{"formula": "aminated m-HfO2(001) (3.8 μ-NH2 and 3.8 μ-OH per nm²)", "case": "reaction [C6H5N]H* + HfCl4 → [C6H5N]HfCl3* + HCl at a full inhibitor layer of aniline (bound by aniline + NH2* → C6H6N* + NH3; 3.8 per nm²), less one molecule per cell,, surface cell area 1.06 nm², p = 10 Pa", "xc": "transition-state theory on r2SCAN+rVV10", "remark": "not checked against measurements; from a constrained structure, not a true saddle; the slab has a lower form; the true top may be higher; with estimated vibrations", "log10 of the prefactor of the reaction from the adsorbed state in s⁻¹ (250 °C)": 13.1, "log10 of the rate constant of the reaction from the adsorbed state in s⁻¹ (250 °C)": -0.2}
{"formula": "pristine Co(0001)", "case": "dicarbonyl(cyclopentadienyl)cobalt adsorbed on a full inhibitor layer of aniline (bound by aniline → C6H6N* + ½ H2; 2.0 per nm²), less one molecule per cell,, surface cell area 1.47 nm², p = 10 Pa", "xc": "transition-state theory on rev-vdW-DF2//r2SCAN+rVV10", "remark": "not checked against measurements; with estimated vibrations", "log10 of the equilibrium fractional coverage by the intact molecule, ignoring reactions (250 °C)": 0.0}
{"formula": "alpha-cristobalite SiO2(101) with 4.9 surface NH2 sites/nm²", "case": "tetrakis(ethylmethylamido)hafnium adsorbed, surface cell area 1.63 nm², p = 10 Pa", "xc": "transition-state theory on optB88-vdW//r2SCAN+rVV10", "remark": "not checked against measurements; the slab has a lower form; the surface is metastable, as it has a lower form", "log10 of the equilibrium fractional coverage by the intact molecule, ignoring reactions (250 °C)": -7.5}
{"formula": "pristine W(110)", "case": "reaction HfCp(OMe)3 → Hf(C5H5)(OMe)2* + OMe* (HfCp(OMe)3 = (cyclopentadienyl)trimethoxohafnium) at a full inhibitor layer of butanethiol (bound by BuSH → C4H9S* + ½ H2; 6.1 per nm²), surface cell area 1.48 nm², p = 10 Pa", "xc": "transition-state theory on r2SCAN+rVV10", "remark": "not checked against measurements; from a constrained structure, not a true saddle; the final products' energy is unknown; the inhibitors move aside, over an unknown barrier; with estimated vibrations", "log10 of the net rate per site in s⁻¹, ignoring competing reactions (150 °C)": -94.0, "log10 of the net rate per site in s⁻¹, ignoring competing reactions (250 °C)": -77.3, "log10 of the net rate per site in s⁻¹, ignoring competing reactions (350 °C)": -65.8}
{"formula": "(NH2 + H)/Si(100)-(2×1) (1 NH2 and 1 H per dimer, all NH2 on the same side of the row)", "case": "tricarbonyl(trimethylenemethane)ruthenium adsorbed, surface cell area 1.18 nm², p = 10 Pa", "xc": "transition-state theory on optB88-vdW//r2SCAN+rVV10", "remark": "not checked against measurements", "log10 of the equilibrium fractional coverage by the intact molecule, ignoring reactions (250 °C)": -7.8}
{"formula": "clean TiN(100)", "case": "Mo(CO)6 adsorbed on a full inhibitor layer of butanal (bound by butanal → C4H7O* + ½ H2; 5.6 per nm²), 1.78 nm² surface unit cell", "xc": "rev-vdW-DF2//r2SCAN+rVV10", "remark": "not checked against measurements", "molecular adsorption energy (negative if bound) [eV]": -0.44}
{"formula": "bare Ru(0001)", "case": "reaction Ru(PhEt)(Et-chd) → Ru(PhEt)* + Et-chd* (Ru(PhEt)(Et-chd) = (1-ethyl-1,4-cyclohexadiene)(ethylbenzene)ruthenium) at a full inhibitor layer of (dimethylamino)trimethylsilane (bound by SiMe3(NMe2) → SiC5H14N* + ½ H2; 1.9 per nm²), 1.57 nm² cell", "xc": "r2SCAN+rVV10", "remark": "not checked against measurements; from a constrained structure, not a true saddle; the inhibitors move aside, over an unknown barrier", "activation barrier (from the adsorbed state) [eV]": 2.81}
{"formula": "pristine Cu(100)", "case": "MoCl5 adsorbed on a full inhibitor layer of butanethiol (bound by BuSH → C4H9S* + ½ H2; 5.9 per nm²), 1.01 nm² surface unit cell", "xc": "r2SCAN+rVV10", "remark": "the adsorbed precursor is ionized, so this holds only at about one per cell", "shortest distance from the molecule's Cl to an inhibitor's H [Å]": 2.70, "height of the precursor's Mo above the undisturbed layer's top heavy atom [Å]": 3.0, "net Bader charge of the adsorbed molecule [e]": -0.54}
{"formula": "a-Al2O3 slab with 7.2 surface OH per nm²", "case": "GaCl3 adsorbed on a full inhibitor layer of aniline (bound by aniline + OH* → C6H6N* + H2O; 4.5 per nm²), 1.11 nm² surface unit cell", "xc": "transition-state theory on HSE06-D3(BJ)//r2SCAN+rVV10", "remark": "not checked against measurements; one patch of a glass that a learned potential made; the slab has a lower form; with estimated vibrations", "log10 of the rate constant of molecular desorption in s⁻¹ (150 °C)": 12.4}
{"formula": "pristine cubic TaN(100), distorted", "case": "reaction [C5H14NSi]* + Hf(NMe2)4 → NMe2* + [C5H14NSi]Hf(NMe2)3* (Hf(NMe2)4 = tetrakis(dimethylamido)hafnium) at a full inhibitor layer of (dimethylamino)trimethylsilane (bound by SiMe3(NMe2) → SiC5H14N* + ½ H2; 1.9 per nm²), 1.54 nm² surface unit cell", "xc": "rev-vdW-DF2//r2SCAN+rVV10", "remark": "not checked against measurements; from a constrained structure, not a true saddle; its electronic state is in doubt; the ideal slab's distortion is peculiar to this cell; the true top may be higher", "transition-state energy (relative to the separated reactants) [eV]": 1.95, "activation barrier (from the adsorbed state) [eV]": 2.80}